DFT results

Within PBE0, tetragonal K2HgSiTe4 [I-42m, tetragonal] (uniaxially strained by -0.75% along [001]) is found to have a computed VBM–CBM gap of 2.22 eV. Within HSE06 hybrid DFT, V2AgO6 [P-1] (at 4 GPa) (remark: doubtful: the run may have ended in a false, metastable or unconverged electronic or spin state) is found to have a computed VBM–CBM gap of 0.00 eV. Within r²SCAN+D3(BJ)-ATM, triclinic C20Br14N4 [P-1, triclinic] (under 3 GPa pressure) is found to have a computed VBM–CBM gap of 1.25 eV. Within DFT (PBEsol), Al2F3 [C2/m] (on the lattice of In2F3) (remark: doubtful: two programs disagree under PBEsol) is found to have a computed VBM–CBM gap of 0.28 eV. Within HSE06 hybrid DFT, rhombohedral Ga5NAs3Bi [R3m, rhombohedral] is found to have a computed VBM–CBM gap of 0.00 eV. Within r2SCAN meta-GGA, tetragonal Mn6IrCo [P4/mmm, tetragonal] is found to have a computed VBM–CBM gap of 0.00 eV. Within B1WC, tetragonal In3P2As [P-4m2, tetragonal] (P-4m2 configuration, 22% heteroatomic pairs) is found to have a computed VBM–CBM gap of 0.97 eV. Within HSE06 hybrid DFT, monoclinic ordered In0.625Ga0.375S [Pm, monoclinic] is found to have a computed VBM–CBM gap of 1.89 eV.